First-principles data

We ran r2SCAN+rVV10 on one Pb atom on a free-standing h-BN sheet, one layer thick, with a 21.8° grain boundary built from 5-7 dislocation cores with N-N bonds (at the transition state for passing through) and found that its z − z_mid, with z_mid the mid-plane of the sheet is 0.16 angstrom, its electrons lost by Pb according to Bader charge analysis is 1.24 e, its Hirshfeld moment on Pb is 0.00 Bohr magnetons, its total magnetic moment is 0.0 Bohr magnetons, its minimum Pb–N distance is 2.08 angstrom and its minimum Pb–B distance is 2.15 angstrom.

When a Zr atom (in C9H24N3Zr; bonded to 3 N, and to 2 O of the surface) of the adsorbed product of the step O-H* + Zr(NEtMe)4 → O-Zr(NEtMe)3* + HNEtMe on hydroxylated hexagonal La2O3(0001), with 10.0 OH per nm² (coverage 0.83 per nm²) is calculated with PBEsol ΔSCF on r2SCAN+rVV10 geometries (remark: its lab check passed, but had no case like this; one of several forms of this termination; the surface is metastable, as it has a lower form; its calibration, in a metal, may not carry over; the product may have lower forms; a little less sure, as it converged slowly; less sure for a transition metal in a compound), the Zr 3d5/2 core ionization energy (relative to the vacuum level of the surface with no adsorbate, calibrated using one experimental peak) is 183.71 eV.

We ran harmonic transition-state theory on optB88-vdW//rev-vdW-DF2 on the reaction Al(CH3)2Cl* → Al(CH3)2* + Cl* on Al-terminated RuAl(100) precovered with 2.5 Me-amd per nm² (1.61 nm² cell, Me-amd: N,N'-dimethylacetamidinate) (remark: the same calculation in rev-vdW-DF2 missed its lab check on clean surfaces' barriers; the saddle has no imaginary mode on a rigid slab; the layer rearranges into a higher form than its reference, and a lower one may exist; may be too fast, as any rise to the separated fragments isn't counted) and found that its decadic logarithm of the forward rate coefficient in s⁻¹ at 200 °C is 9.5, its decadic logarithm of the forward rate coefficient in s⁻¹ at 300 °C is 10.1 and its decadic logarithm of the forward rate coefficient in s⁻¹ at 400 °C is 10.5.

When an ordered monolayer of the carboxylic acid C12H22O2 (R-COOH → RCOO* + H*, R = undec-10-enyl, H* on a surface anion) on bare GaN(10-10) (2.43 molecules per nm², 2 per cell) is calculated with rev-vdW-DF2, the n(gauche) for the tail bonds is 0 per cell, the avg. no. of bonds to substrate is 2 per molecule and the mean bond length between adsorbate O and surface Ga is 1.99 angstrom.